Computed values

| formula | case | functional | remark | A_iso(¹³⁹La) [MHz] | axial component T of the ¹³⁹La A-tensor (A∥ = a_iso + 2T) [MHz] |
|---|---|---|---|---|---|
| hexagonal lanthanum sesquioxide | V_O–H_i complex, charge -2, spin 3/2, on the O site with 4 La at a mean 2.39 Å, about C3v symmetry, nucleus: La with 6 O at 2.41 to 2.78 Å, with the most spin | PBEsol on HSE06 geometries | hardly checked against measurements for such a metal; the ground state is unsure; the orbital term is left out, and may be large; the isotropic part lacks core polarization | 178 | 4.77 |